Calculated properties

Nb4Rh (space group R-3m, #166) by r2SCAN+SOC → N(E) within ~0.2 eV of EF 0.796 states/eV per atom
BaPdSnSi2 (space group I4mm, #107) by r2SCAN → N(E) within ~0.2 eV of EF 0.353 states/eV per atom, Drude plasma energy ħω_p averaged over directions 5.114 eV, in-plane Drude plasma frequency 5.633 eV, unscreened plasma frequency along c 3.874 eV, orientationally averaged ρλ figure of merit 16.18 10⁻¹⁶ Ω m², basal-plane ρλ 13.73 10⁻¹⁶ Ω m²
Sn2Si3C4Ge (space group I-4m2) by TM → N(E) within ~0.2 eV of EF 0.152 states/eV per atom
Sr2BiF2 (space group I4/mmm, #139) by HSE06 → N(E) within ~0.2 eV of EF 0.126 states/eV per atom